First-principles data

crystal, symmetry, system, functional, remark, result
MgO, Fm-3m, "B on Mg's site next to N on O's site, charge -1, spin 1/2, about Cs symmetry, nucleus: O with 5 Mg at 1.95 to 2.05 Å, 2.81 Å from the atom with the most spin", PBEsol on HSE06 geometries, this charge is never the stable one, isotropic ¹⁷O hyperfine coupling a -36.0 MHz; axial ¹⁷O hyperfine coupling b (A∥ = a + 2b) -3.88 MHz; quadrupole coupling eQVzz/h of ¹⁷O 1.47 MHz; net spin on the atom (in its Voronoi cell) 0.036 electrons
"one V atom on free-standing monolayer 1T-PtS2 with two S vacancies, one in each face and as close as they can be", -, where it lands, r2SCAN+rVV10, this method missed its lab check, distance from the sheet's mid-plane 1.21 Å
amorphous In-Ga-Zn oxide (In:Ga:Zn = 1:3:6), -, "O atom (bonded to 1 Ga and 2 Zn; 3.39 Å from the defect) at interstitial H (charge -1; as a hydroxyl; nearest metals Zn at 2.4 Å, Ga at 2.4 Å, Ga at 2.6 Å, Ga at 2.8 Å and Zn at 3.1 Å)", r²SCAN, "such values missed their lab check; a learned potential made the glass; metals trap two of the electrons, and in HSE06 such forms are almost never as stable as charge +1", quadrupole coupling C_Q of ¹⁷O 3.86 MHz; field-gradient asymmetry η 0.55
"polar orthorhombic (Pca21) HfO2 with La on 12.5% of the cation sites and compensating vacancies on 3.12% of the O sites, with the dopants filling adjacent cation planes in turn, normal to the polar phase's c axis", -, "stress-free, Hf28La4O62 cell, uniform polarization reversal through the tetragonal structure", LDA, "the same calculation in r2SCAN+rVV10 missed its lab check; the polar phase is strongly distorted; the tetragonal structure is no minimum here, so the path may pass by others; real films switch at far lower fields", intrinsic coercive field from the path's steepest slope (forward) 20.1 MV/cm; intrinsic coercive field from the path's steepest slope (backward) 6.1 MV/cm
α-beryllium oxide, -, "O vacancy defect neighboring a H interstitial defect (Vac_O–H_i), charge -3", r²SCAN, such values missed their lab check, "initial-state O 1s binding-energy shift from the perfect crystal (one atom 2.1 Å from the defect's centre) -3.30 eV; initial-state O 1s binding-energy shift from the perfect crystal (one atom 2.2 Å from the defect's centre, the 3rd highest in value of 3 sorts there) -2.44 eV; initial-state O 1s binding-energy shift from the perfect crystal (one atom 2.2 Å from the defect's centre, the 2nd highest in value of 3 sorts there) -2.37 eV; initial-state O 1s binding-energy shift from the perfect crystal (one atom 2.2 Å from the defect's centre, the highest in value of 3 sorts there) -2.18 eV; initial-state O 1s binding-energy shift from the perfect crystal (one atom 2.3 Å from the defect's centre) -1.55 eV; initial-state O 1s binding-energy shift from the perfect crystal (one atom 2.8 Å from the defect's centre) -1.57 eV"
GeSi3, P-4m2, "Li on Si's site, an ordered alloy, on the 2g site with 2 Si + 2 Ge neighbours at a mean 2.38 Å", DD-RSH-CAM, a charge may not be stable; this method missed its lab check, transition level below conduction band (0/-1) 0.29 eV; transition level below conduction band (-1/-2) 0.13 eV
hafnia, #29, "F-on-O substitution neighboring a Sr-on-Hf substitution (F_O–Sr_Hf), charge 0, spin 1/2, on the O site with 3 Hf at a mean 2.10 Å, about C1 symmetry, nucleus: Hf with 7 O at 2.01 to 2.33 Å, 2.08 Å from the atom with the most spin", r2SCAN on HSE06 geometries, this charge is never the stable one; the electron may be partly the host's own, net spin on the atom (in its Voronoi cell) -0.010 electrons
clean Ge(111) 2×2 surface with Ge adatoms, -, "reaction GeH3Cl(g) → GeH3* + Cl* (dissociative adsorption; GeH3 goes to the Ge rest atom and Cl to the Ge adatom) at an adatom and the nearest rest atom (bare Ge and bare Ge), 1.66 nm² cell", rev-vdW-DF2//r2SCAN+rVV10, not checked against measurements, adsorption energy before reaction (negative if bound) -0.35 eV; reaction energy (from the separated reactants to the product) -1.15 eV